DFT results

the gas-phase dissociative electron attachment e⁻ + ZrCl3(dmp) → ZrCl3 + dmp⁻ (dmp: 3-dimethylaminopropyl) was studied in PBE0-D3(BJ)//ωB97X-D3(BJ) (remark: not checked against measurements), where its Eth (thermochemical, 0 K) equals 3.76 eV.
Within ωB97M(2)//PBE0-D3(BJ), the gas-phase reaction Si(CH3)3(N(C(CH3)(NCH(CH3)2))(CH(CH3)2)) → CH3CH(CH3)NC(CH3)NC(CH3)CH3 + SiH(CH3)3 (remark: the same calculation in ωB97M-V missed its lab check on main-group barriers) is found to have a single-step activation enthalpy at 298 K of 240.1 kJ mol⁻¹.